At the PBEsol level, CoPd4Al5 (P4/mmm) (remark: without LO-TO splitting) shows a top optical phonon of 374 cm⁻¹.